Computed values

Calculations on the etch step (*N)2(*NH)SiF + HF(g) → (*N)(*NH)SiF2 + *NH (HF breaking the Si-N back bond (to *N)) on β-Si₃N₄(0001) at surface densities of 6.0 F nm⁻² and 6.0 NH nm⁻² (1.50 nm² supercell) with r²SCAN+rVV10 (remark: the product has a lower form; charges from the smooth valence density) yield a total Bader charge of the gas-derived atoms in the adsorbed product state of -0.38 e.
Calculations on an O atom (bonded to 3 In and 1 Zn; 2.87 Å from the defect) at an O vacancy holding one H (charge -1; as H on metal; the missing O was bonded to 2 In, 1 Ga and 1 Zn; nearest metals Zn at 2.0 Å, In at 2.2 Å, In at 2.3 Å, Ga at 2.5 Å and Ga at 3.3 Å) in amorphous 4:1:1 indium-gallium-zinc oxide with LAK on r²SCAN geometries (remark: such values missed their lab check; a learned potential made the glass; it may ionize in a larger cell; metals trap two of the electrons, and in HSE06 such forms are almost never as stable as charge +1) yield a ¹⁷O quadrupolar coupling constant C_Q of 3.57 MHz.
With HSE06, we obtain for Cl on O's site next to Si on Al's site in alpha-Al2O3 in R-3c (charge -1, spin 1/2, about C1 symmetry, nucleus: Cl with 3 Al at 2.13 to 2.22 Å, part of the defect, 2.71 Å from the atom with the most spin) a net unpaired spin inside the atomic Voronoi polyhedron of 0.071 electrons, a net s-electron spin within the atom's projector augmented-wave sphere of 0.005 electrons, a spin-up minus spin-down p occupation in the atom's PAW sphere of 0.014 electrons and an integrated d spin density inside the atomic PAW sphere of 0.019 electrons.
With r²SCAN+rVV10, we obtain for Mg-doped monoclinic Hf₀.₅Zr₀.₅O₂ (P21/c) with Mg on 6.25% of cation sites and charge-compensating vacancies on 3.12% of O sites (ε_xx = ε_yy = -2% referred to the polar phase's (111) plane, this phase's own lowest-energy orientation, one SQS realization, Hf₁₅Zr₁₅Mg₂O₆₂) (remark: the monoclinic phase is strongly distorted) an average dynamical charge of Mg, Born (transverse) of 2.26 e, an average dynamical charge of Hf, Born (transverse) of 5.12 e, an average dynamical charge of Zr, Born (transverse) of 5.22 e and an average dynamical charge of O, Born (transverse) of -2.58 e.
Calculations on the Hf_Al–Zn_Al complex in 2H-aluminum nitride (global-minimum configuration found for each charge state) with DD-r²SCAN (remark: not checked against measurements) yield an ε(+1/0) − E_v of 0.89 eV, a pressure coefficient of the (+1/0) charge transition level with respect to the valence band edge of -3 meV/GPa and a ∂(E_CBM − ε(+1/0))/∂P of 47 meV/GPa.
With r²SCAN molecular dynamics, we obtain for the recoil ejection of MoF from the surface of monolayer of MoS₂ with S replaced by F at 1.4 per nm² (outward-normal kick to the whole MoF group incl. shared ligands, 5 Mo-S and 2 F-Mo bonds to the surface, Mo 1.58 Å below the highest atom, 1.40 nm² cell, 0 K, one trajectory, 15.72 eV recoil) a force pulling the MoF fragment back toward the surface at 109.09 fs of 1.86 eV/Å, a force pulling the MoF fragment back toward the surface at 132.84 fs of 1.69 eV/Å, a force pulling the MoF fragment back toward the surface at 158.99 fs of 1.64 eV/Å, a force pulling the MoF fragment back toward the surface at 191.4 fs of 1.00 eV/Å, a force pulling the MoF fragment back toward the surface at 230.63 fs of 0.68 eV/Å and a force pulling the MoF fragment back toward the surface at 282.94 fs of 0.22 eV/Å.
Calculations on a Se_O center in α-molybdic oxide in #62 (Wyckoff 4c, CN = 1 (Mo), d_avg = 1.67 Å) with HSE06 (remark: a less sure level; an unsure finite-size correction; the host's gap is unsure) yield an ε(+6/+4) − E_v of 1.40 eV and an E_c − ε(+6/+4) of 2.12 eV.
With optB86b-vdW on r²SCAN geometries, we obtain for vacancy-mediated yttrium diffusion in TaN (tantalum mononitride) in #189 (Ta-site substitutional–vacancy pair, vacancy also on the Ta site) (remark: not checked against measurements; activation energies built on it missed their lab check) a barrier to migration parallel to the (001) plane of 3.54 eV, an upper bound on the 3D migration barrier of 4.07 eV and an energy of the highest solute–vacancy exchange transition state above the lowest-energy solute–vacancy pair of 1.86 eV.
Calculations on an isolated nickel adatom supported on monolayer hexagonal BN with HSE06+D3(BJ)//r²SCAN+rVV10 (remark: the same calculation in r2SCAN+rVV10 missed its lab check on metal adatoms) yield an adsorption energy relative to the free atom (negative = bound) of -0.213 eV.
With r2SCAN, we obtain for an In atom (bonded to 6 O at 2.14 to 2.23 Å) in amorphous 2:3:1 indium-gallium-zinc oxide (undefected host, quenched structure no. 6) (remark: such values missed their lab check, which had only other elements; a learned potential made the glass) a C_Q (e²qQ/h) of ¹¹⁵In of -156 MHz and an electric field gradient asymmetry parameter of 0.38.
Calculations on an In atom (bonded to 4 O; to 5 O without the defect; 2.21 Å from the defect) at an O vacancy (charge +2; the missing O was bonded to 4 In; nearest metals In at 2.2 Å, In at 2.3 Å, In at 2.4 Å, In at 2.8 Å and Zn at 3.2 Å) in amorphous InZnO_x (In/Zn = 1/1) with LAK on r²SCAN geometries (remark: such values missed their lab check, which had only other elements; a learned potential made the glass) yield a C_Q (e²qQ/h) of ¹¹⁵In of -283 MHz.
Calculations on a C atom (bonded to 3 H and B, and to Ni of the surface) of intact adsorbed BMe3 on bare (010) surface of NiSi (space group Pnma, b < a and b < c) (adsorption density 0.89 nm⁻²) with RPBE ΔSCF on r²SCAN+rVV10 geometries (remark: its lab check passed, but had no case like this; the thin slab distorts; the surface is metastable, as it has a lower form) yield a C 1s core-level binding energy relative to E_F (calibrated against one experimental peak) of 284.09 eV.
Calculations on the gas-phase dissociative electron attachment e⁻ + Hf(OMe)4(thf) → Hf(OMe)3(thf) + OCH3⁻ (thf: tetrahydrofuran) with PBE0-D3(BJ)//ωB97X-D3(BJ) (remark: not checked against measurements) yield a thermochemical reaction threshold ΔE(0 K) of 3.47 eV.
Calculations on the intermediate in the aqueous cleavage of the Si-F bond of Si(SiH3)3-F (a cluster model of silicon after a halogen's etch) by water (6 further explicit waters, in pure water, associative path; at this point: adduct) with B3LYP-D4/C-PCM yield a silicon–oxygen distance in the new bond of 1.924 angstrom.
Calculations on the INT3 species formed when aqueous OH⁻ cleaves the Si-N bond of the silicon nitride cluster model Si(OH)₃-NH₂ (2 further explicit waters, etchant at 1 mol/L, associative path; at this point: adduct) with ωB97M-V/SMD//B3LYP-D4 yield a Wiberg bond order (WBO) of the silicon–nitrogen bond to the leaving group of 0.34, an IAO partial charge of the central Si of 1.82 e and a net atomic charge of the leaving N from IAO population analysis of -0.76 e.
With HSE06 at r²SCAN's lattice, we obtain for Cl on Te's site next to interstitial H in ZnTe in F-43m (charge 0, C2v symmetry, local vibrational mode: the highest of 4, an asymmetric Zn-H-Zn stretch) (remark: rough, as the stretch pulls hard on its neighbours) a harmonic vibrational frequency (64-site supercell, single k-point) of 1491 1/cm.
Calculations on an N atom (bonded to 2 C and Ti, and to Ga of the surface; one of 2 alike) of intact adsorbed Ti(NMe2)4 on pristine GaN (101̄0) facet (adsorption density 1.01 nm⁻²) with r²SCAN on r²SCAN+rVV10 geometries (remark: partly dissociated, with a bond stretched by over 18%) yield a net Bader charge of the nitrogen atom in the ground state of -1.27 e, a q_Bader(N) with the core hole (hole charge included) of -1.20 e and a screening electrons gained by the adsorbate with the core hole (Bader count, which overstates charge transfer) of 0.26.
With PBEsol, we obtain for In randomly substituted for Ta in Ta (tantalum metal) in #229 (3.0 for every 100 atomic sites of the perfect crystal) an electronic density of states at the Fermi energy, N(E_F) of 1.1 states/(eV atom).
Calculations on HNMe2 adsorbed on Ge(100)-(2×1), with one SH and one H on each dimer, and every SH on the same side of the row (coverage 0.78 per nm², reacted: C2H8N (with H from the surface, unbound)) with ωB97M-V//r²SCAN+rVV10 (remark: not checked against measurements; other products may be lower) yield an energy change on reactive adsorption of the gas-phase molecule (negative if exothermic) of -0.68 eV.
With PBEsol at r²SCAN's lattice, we obtain for an O_C center in 4H-silicon carbide (4H polytype, charge state +1, point group Cs) an average distance between the defect O atom and 3 neighboring Si atoms of 1.893 angstrom.
With LC-ωPBE-D3(BJ)/SMD//B3LYP-D4, we obtain for the aqueous cleavage of the Si-C bond of SiF₃-C₆H₅ (a cluster model of a low-k film, as made or after a plasma) by HF₂⁻ (with 3 extra explicit water molecules and 1 M etchant, via an associative route) (remark: this method missed its lab check) a Gibbs free energy of association of the separated reactants into the reactant complex at 25 °C of 28.9 kJ/mol, a Gibbs free energy of the first intermediate (adduct) relative to the separated reactants at 25 °C of -8.2 kJ/mol, a ΔG_TS2 (Si-F bond forming + H transfer, T = 25 °C, relative to the free reactants) of 20.8 kJ/mol, a G(INT2, adduct) − G(separated reactants) at 25 °C of 6.7 kJ/mol, a ΔG of TS3 relative to separated reactants (Si–C bond breaking, H transfer, 25 °C) of 84.6 kJ/mol and a G(product complex) − G(separated reactants) at 25 °C of -104.9 kJ/mol.
Calculations on an ordered monolayer of the thiol C12H23F3S (R-SH → RS* + ½ H2, R = 12,12,12-trifluorododecyl) on unmodified rhodium (111) with BEEF-vdW on rev-vdW-DF2 geometries (remark: not checked against measurements; a small difference, which magnifies errors) yield a reaction energy ΔE_r per molecule inserted into the monolayer (from 3.22 to 4.02 molecules/nm², negative if downhill) of -2.7 eV and a reaction energy ΔE_r per molecule inserted into the monolayer (from 4.02 to 4.60 molecules/nm², negative if downhill) of -1.4 eV.
Calculations on an excess Ni atom in non-crystalline ZrO₂ (Fermi energy at midgap) with HSE06 on r²SCAN geometries (remark: not checked against measurements; a learned potential made the glass) yield a charge state with the lowest formation energy of 2 e.
With binary-encounter-Bethe (BEB) theory on Hartree-Fock orbitals with an ωB97M-V threshold, we obtain for gaseous AlCl(OH)2 (name: chlorodihydroxoaluminium) (remark: this method missed its lab check) a maximum total ionisation cross section by electron impact of 8.70 Å².